Formula & Space group & Case & Functional & Result \\
\hline
TiV2CN2 & P3m1 & at the lattice parameters of TiW2CN2 & DFT (PBEsol) & wavenumber of the lowest-lying optical phonon at the Brillouin zone centre (negative if imaginary) 151.4 cm⁻¹ \\
KCd2BO3BrCl & R3 & at the lattice parameters of RbCd2BO3BrCl & MACE-MPA-0 (machine-learned potential) & wavenumber of the lowest-lying optical phonon at the Brillouin zone centre (negative if imaginary) 19.09 cm⁻¹ \\
In2Al2N3As & Pm & (001) plane strained biaxially by -1% & DFT (r2SCAN) & wavenumber of the lowest-lying optical phonon at the Brillouin zone centre (negative if imaginary) 60.60 cm⁻¹ \\
MgZn2Ge3As6 & C2 & on the lattice of Zn2CdGe3As6 & SevenNet-0 (machine-learned potential) & wavenumber of the lowest-lying optical phonon at the Brillouin zone centre (negative if imaginary) 57.15 cm⁻¹ \\
SrCa2F6 & P-31m & - & DFT (PBEsol) & wavenumber of the lowest-lying optical phonon at the Brillouin zone centre (negative if imaginary) 75.01 cm⁻¹ \\
BaAl2SiSe6 & P1 & +2.4% biaxial strain parallel to (010), zero out-of-plane strain & hybrid DFT (HSE06) & wavenumber of the lowest-lying optical phonon at the Brillouin zone centre (negative if imaginary) 35.99 cm⁻¹ \\
Sn5SSeTe3 & Cm & - & DFT (r2SCAN) & wavenumber of the lowest-lying optical phonon at the Brillouin zone centre (negative if imaginary) 33.65 cm⁻¹ \\
K2SbO3F & I4mm & - & DFT (PBEsol) & wavenumber of the lowest-lying optical phonon at the Brillouin zone centre (negative if imaginary) 126.1 cm⁻¹; average ε∞ 3.328; directionally averaged long-wavelength refractive index 1.824; linear birefringence (e-ray index minus o-ray index) -0.192 \\
TaTiSi & Cmcm & - & DFT (PBEsol) & wavenumber of the lowest-lying optical phonon at the Brillouin zone centre (negative if imaginary) 94.10 cm⁻¹ \\
AgNb2B6 & P6/mmm & - & PET-OMAD-S (machine-learned potential) & wavenumber of the lowest-lying optical phonon at the Brillouin zone centre (negative if imaginary) 25.55 cm⁻¹ \\
PdGaSn & F-43m & at the lattice parameters of PdAlSn & DFT (LDA) & wavenumber of the lowest-lying optical phonon at the Brillouin zone centre (negative if imaginary) 140.6 cm⁻¹ \\
Ra2AuInO4 & P4/mmm & (110) plane strained biaxially by +1.5% & PET-MAD-S 1.6 (machine-learned potential) & wavenumber of the lowest-lying optical phonon at the Brillouin zone centre (negative if imaginary) 36.42 cm⁻¹ \\